* Mo8Zn55S (Fm-3m), no spin: r2SCAN computed band gap 0.0 eV
* Zr-Mn-Fe compound ZrMnFe (Cmcm), face: (0 0 1): r2SCAN surface energy of the lowest termination of (001) 1.60 J/m², work function of the lowest termination of (001) 3.86 eV
* Cd₂GaPN₄ (I-4): HSE06 complexity factor of the electrons in HSE06 1, electron mass in HSE06, in the lightest direction 0.28 mₑ, electron mass in HSE06, in the heaviest direction 0.30 mₑ, least vertical distance from the electrons' band to the next, near its edge, in HSE06 1.84 eV, assured complexity factor of the electrons in HSE06 1, assured density-of-states mass of the electrons in HSE06 0.28 mₑ
* FeB-type HfSi (Pnma), (110) surface: r2SCAN work function 3.8 eV
* barium hafnium oxide (Ba₂Hf₇O₁₆) (R-3), ion: O, by: vacancy, directions: 1: a learned potential (on structures that it relaxed and DFT didn't) migration barrier for O by vacancies along the easiest path, by a learned potential 2.06 eV
* dolomite CaMg(CO3)2 (R-3): r2SCAN+U magnetic moment 0.0 μB per atom
* TaPtTe5 (Cmcm): r2SCAN+D4 volume 29 Å³ per atom
* magnesium mercury telluride (MgHg₂Te₃) (Cc): r2SCAN density 6.41 g/cm³, energy above competing phases 13 meV/atom, cohesive energy 2.05 eV/atom
* calcium lanthanum nickel germanide (CaLaNi₂Ge₂) (P-3m1), (0001) facet: r2SCAN (remark: on the Ca side of (0001), nearest to Ca and Ni) barrier to splitting adsorbed NH3 in r2SCAN 0.87 eV, barrier to splitting gaseous NH3 in r2SCAN 0.15 eV, transition-state energy for splitting NH3 in r2SCAN 0.149 eV
* gallium osmium oxide (GaOsO₄) (I4₁md): r2SCAN largest atomic moment 1.19 μB, magnetisation 0.00 T, lead of parallel spins over the best other order -162 meV per magnetic atom
* thallium silver telluride (TlAgTe₂) (P4/nmm), (2 0 1) facet: r2SCAN+rVV10 work function 5.0 eV
* CaSnN2 (Pna21): r2SCAN+rVV10 magnetic moment 0.0 μB per atom